| crystal | symmetry | case | functional | remark | result |
|---|---|---|---|---|---|
| IrH(PF₃)₂(ads) → IrH(PF₃)(ads) + PF₃(ads) on IrSi(011) with Si termination, axes b < a < c | - | - | optB88-vdW//rev-vdW-DF2 | this method puts whole depositions too far uphill | reaction energy with each species adsorbed separately 0.02 eV |
| Mo(NH)Cl₅(ads) on β-Mo₂N(001) (Mo/N-term.) | - | - | r2SCAN+rVV10//rev-vdW-DF2 | the same calculation in rev-vdW-DF2 missed its lab check; may include the slab's own magnetism; some starts fell apart, so it may be short-lived | formation energy taking Mo(s), HCl(g), NH₃(g) and H₂(g) as the reference states -6.20 eV |
| reaction Ni(iPr-amd)2(g) + 2 SiH3CH3(g) → NiSi2(s) + 2 CH3CH(CH3)NC(CH3)NC(CH3)CH3(g) + 3 H2(g) + 2 CH4(g) | - | iPr-amd: N,N'-diisopropylacetamidinate | ωB97M-V with measured sublimation enthalpies and rev-vdW-DF2's formation energy of the solid | this method missed its lab check | reaction enthalpy at 298 K -1.12 eV |
| acetic acid adsorbed on bare cubic TaN(100), distorted | - | molecular adsorbate, areal density 0.65 nm⁻² | r2SCAN+rVV10 | this method missed its lab check; the thin slab distorts; the surface is metastable, as it has a lower form; at best metastable, as a reacted form is lower in r2SCAN+rVV10 | adsorbate binding energy Eb (more negative = stronger binding) -2.01 eV |
| ordered Ge₀.₂₅Si₀.₇₅ | P-4m2 | Agᵢ center, ordered phase of the alloy | r2SCAN meta-GGA | may be far off, from a poor partition | QTAIM charge of the Ag atom with the defect in the +1 charge state 0.04 e |
| wurtzite InN | P6₃mc | H_N center | r2SCAN with HSE06 band edges | a further charge may be stable; this method missed its lab check | highest stable charge state 2 e; lowest stable charge state 0.00 e |
| AlN(0001), with NH2 on three in four of the top Al atoms and NH3 on the rest | - | reaction N-H* + Ru(EtCp)(NC4H4) → N-Ru(NC4H4)* + EtCpH (Ru(EtCp)(NC4H4) = (ethylcyclopentadienyl)(pyrrolyl)ruthenium), 1.00 nm² cell, gas at 10 Pa | transition-state theory on HSE06-D3(BJ)//r2SCAN+rVV10 | r2SCAN+rVV10 missed its lab check on sticking probabilities; a higher saddle may lie on the way; a lower path may exist; a structure isn't fully relaxed; crowded by its periodic images; the polar slab has an unscreened field; with estimated vibrations | log10(net TOF / s⁻¹) at 150 °C, without competing reactions -23.3; log10(net TOF / s⁻¹) at 250 °C, without competing reactions -18.9; log10(net TOF / s⁻¹) at 350 °C, without competing reactions -15.9; log10(net TOF / s⁻¹) at 450 °C, without competing reactions -13.7 |
| N₂H₄(ads) → 2 NH₂(ads) on Rh(111) with 6.0 preadsorbed Cl atoms per nm² | - | A = 1.01 nm² | optB88-vdW//rev-vdW-DF2 | the same calculation in rev-vdW-DF2 missed its lab check on clean surfaces' barriers; the barrier may be too low, as DFT didn't follow the whole path | Ea from the adsorbed reactant 0.77 eV; reverse Ea relative to isolated adsorbed products 1.37 eV; ΔETS relative to the clean surface (gas-phase reference for both) 0.13 eV |
| Hf₀.₅Zr₀.₅O₂ + 6.25 at.% Y (cation basis), orthorhombic Pbca, antipolar, with 1.56% of O sites empty to balance the dopant charge | - | epitaxial constraint: polar phase (001), biaxial strain 0%, orientation of lowest energy for this phase, 1 SQS, Hf₁₅Zr₁₅Y₂O₆₃ | HSE06 on r2SCAN+rVV10 geometries | not checked against measurements | calculated band-gap energy (counting any defect levels) 5.0 eV |
| monoclinic HfO₂ | - | Bi_Hf center, spin state with total moment 0 μB for defect charge +1 and 1 μB for defect charge 0 | r2SCAN meta-GGA | one charge is never the lowest (negative U); such energies were too low in their lab check | vertical emission energy for radiative electron capture at charge state +1 2.19 eV; optical ionization energy (vertical) for electron detrapping from charge 0 4.11 eV |
| amorphous InGaZnO_x (In/Ga/Zn molar ratio 10/1/1) | - | O atom (bonded to 4 In at 2.07 to 2.33 Å), non-defective cell, melt-quench realization 1 | HSE06 on r2SCAN geometries | such values missed their lab check; a learned potential made the glass | ¹⁷O quadrupole coupling constant (C_Q) -2.67 MHz |
| Si vacancy with added H near the interface of SiO2 on the polar faces of 4H-SiC | - | interface 1 (SiO₂ on the silicon face, (0001), of 4H-SiC), 3.2 Å into the 4H-SiC | r2SCAN meta-GGA | one site in one model; a metastable level in HSE06; the passivant doesn't stay bonded at the defect; the defect moves or rebonds away from this site; the same calculation in HSE06 missed its lab check | (+3/+2) charge transition level above the VBM of 4H-SiC 0.13 eV |
| Ti(H₂O)₆³⁺ (aq) | - | S = 1/2 state in an octahedral environment | ωB97M-V/SMD//B3LYP-D4 with no outer waters | - | IAO partial charge of Ti 1.53 e; average intrinsic atomic orbital (IAO) charge per coordinated water molecule 0.25 e; maximum hydrogen IAO charge 0.458 e; Nα − Nβ on Ti 0.99 |
| indium gallium oxide (amorphous, 1 In per 5 Ga) | - | Ga atom (bonded to 4 O; 3.12 Å from the defect) at interstitial H (charge -1; as a hydroxyl; nearest metals Ga at 2.5 Å, Ga at 2.5 Å, Ga at 2.7 Å, Ga at 3.0 Å and Ga at 3.1 Å) | LAK on r2SCAN geometries | such values missed their lab check; a learned potential made the glass; metals trap two of the electrons, and in HSE06 such forms are almost never as stable as charge +1; includes a lasting rearrangement of the glass | ⁷¹Ga quadrupolar coupling constant C_Q 12.2 MHz |
| Hf₀.₅Zr₀.₅O₂:La (Pca2₁, 6.25% cation-site substitution, 1.56% of O sites vacant for charge balance) | - | film orientation (001), biaxial strain -2%, one Hf₁₅Zr₁₅La₂O₆₃ SQS, switching path: uniform, polar ↔ spacer layer swap | DFT-LDA | the same calculation in r2SCAN+rVV10 missed its lab check; real films switch at far lower fields | Ec,int from the path's maximum slope, forward direction 10.7 MV/cm; intrinsic switching field from the maximum slope of the energy path, backward 3.4 MV/cm |
| initially bare α-Al2O3(0001), after replacing 5.1 O per nm² by 2 F each | - | removal of one surface atom as AlF3(g), 1.37 nm² cell | HSE06//r2SCAN+rVV10 | not checked against measurements; an upper bound | E_rem, lowest value among the sites found, any ligands sourced from the surface 3.36 eV |